low-cristobalite SiO2(101) (single-silanol coverage: 4.9 nm⁻²), band of the Si-O stretch of OH bonded to Ru and Si (one mode per cell) at the reacting site after the step O-Ru(C5H5)(CO)2* + H2O → O-Ru(OH)(CO)2* + CpH (earlier: RuCpEt(CO)2 binds at O-H and loses Et as C2H6), cell covering 1.6 square nanometres by GGA-PBEsol (remark: not checked against measurements; the product may have lower forms) => infrared intensity (per cell, field normal to the surface) 6.3 km/mol